Within PBEsol on HSE06 geometries, the Sc–S complex (Sc_Hf–S_O) in monoclinic hafnium oxide (charge 0, spin 1/2, on the O site with 3 Hf at a mean 2.08 Å, about C1 symmetry, nucleus: O with 3 Hf at 2.07 to 2.13 Å, 2.62 Å from the atom with the most spin) (remark: this charge is never the stable one) is found to have an isotropic ¹⁷O hyperfine coupling a of -3.94 MHz, an axial ¹⁷O hyperfine coupling b (A∥ = a + 2b) of -4.61 MHz, a quadrupole coupling eQVzz/h of ¹⁷O of -1.12 MHz and a net spin on the atom (in its Voronoi cell) of 0.029 electrons.